Within DFT (r2SCAN), TaZr5N6 (C2/m) is found to have an elongation of the equilibrium shape of 1, a flatness of the equilibrium shape of 1.001, a mean surface energy of the equilibrium shape of 1.50 J/m², a formation energy of a 5 nm particle of -1.618 eV per atom and a sphericity of the equilibrium shape of 0.81.
Within DFT (r2SCAN), PtMnSb (F-43m) is found to have an elongation of the equilibrium shape of 1, a flatness of the equilibrium shape of 1, a mean surface energy of the equilibrium shape of 1.143 J/m², a formation energy of a 5 nm particle of -0.430 eV per atom and a sphericity of the equilibrium shape of 0.97.
Within DFT (r2SCAN), Sr4Ti4O11 (Amm2) (remark: with most of the surface rearranged) is found to have an elongation of the equilibrium shape of 1.04, a flatness of the equilibrium shape of 1.069, a share of the equilibrium shape on its main form of face of 33 %, a mean surface energy of the equilibrium shape of 1.13 J/m², a formation energy of a 5 nm particle of -3.206 eV per atom and a sphericity of the equilibrium shape of 0.96.
Within r2SCAN+rVV10, diamond cubic Si (Fd-3m) is found to have an elongation of the equilibrium shape of 1, a flatness of the equilibrium shape of 1, a share of the equilibrium shape on its main form of face of 44 %, a mean surface energy of the equilibrium shape of 1.735 J/m², a formation energy of a 5 nm particle of 0.267 eV per atom and a sphericity of the equilibrium shape of 0.97. In experiments on it, the surface energy is 1.23 J/m² ({111} implied).
infinite-layer CuCaO2 was studied in DFT (r2SCAN), where its elongation of the equilibrium shape equals 1, its flatness of the equilibrium shape equals 1.39, its share of the equilibrium shape on its main form of face equals 38 %, its mean surface energy of the equilibrium shape equals 1.24 J/m², its formation energy of a 5 nm particle equals -1.889 eV per atom and its sphericity of the equilibrium shape equals 0.94.
Within DFT (r2SCAN), ruthenium oxide (P4_2/mnm) is found to have an elongation of the equilibrium shape of 1.19, a flatness of the equilibrium shape of 1, a share of the equilibrium shape on its main form of face of 55.3 %, a mean surface energy of the equilibrium shape of 1.41 J/m², a formation energy of a 5 nm particle of -1.069 eV per atom and a sphericity of the equilibrium shape of 0.89.
Within r2SCAN+rVV10, GeNbTe6 (C2/m) is found to have an elongation of the equilibrium shape of 1.33, a flatness of the equilibrium shape of 1.73, a share of the equilibrium shape on its main form of face of 29 %, a mean surface energy of the equilibrium shape of 0.29 J/m², a formation energy of a 5 nm particle of -0.155 eV per atom and a sphericity of the equilibrium shape of 0.83.
Within r2SCAN+rVV10, InAsTe2 (R3m) is found to have an elongation of the equilibrium shape of 1.08, a flatness of the equilibrium shape of 1, a share of the equilibrium shape on its main form of face of 34 %, a mean surface energy of the equilibrium shape of 0.33 J/m², a formation energy of a 5 nm particle of 0.018 eV per atom and a sphericity of the equilibrium shape of 0.96.
ytterbium dodecaboride (Fm-3m) was studied in DFT (r2SCAN), where its elongation of the equilibrium shape equals 1, its flatness of the equilibrium shape equals 1, its mean surface energy of the equilibrium shape equals 2.69 J/m², its formation energy of a 5 nm particle equals -0.067 eV per atom, its sphericity of the equilibrium shape equals 0.98 and its share of the equilibrium shape on {100} equals 15.6 %.
Sc5SiSe4 (I4/m) was studied in r2SCAN+rVV10, where its elongation of the equilibrium shape equals 1, its flatness of the equilibrium shape equals 1, its mean surface energy of the equilibrium shape equals 0.804 J/m², its formation energy of a 5 nm particle equals -1.548 eV per atom and its sphericity of the equilibrium shape equals 0.84.
Within r2SCAN+rVV10, BiHgPt2 (P-6m2) is found to have an elongation of the equilibrium shape of 1.38, a flatness of the equilibrium shape of 1, a share of the equilibrium shape on its main form of face of 37 %, a mean surface energy of the equilibrium shape of 1.136 J/m², a formation energy of a 5 nm particle of 0.027 eV per atom and a sphericity of the equilibrium shape of 0.95.
Within r2SCAN+rVV10, In9Ni2K (P6/mmm) is found to have an elongation of the equilibrium shape of 1, a flatness of the equilibrium shape of 1.049, a share of the equilibrium shape on its main form of face of 44 %, a mean surface energy of the equilibrium shape of 0.71 J/m², a formation energy of a 5 nm particle of -0.063 eV per atom and a sphericity of the equilibrium shape of 0.96.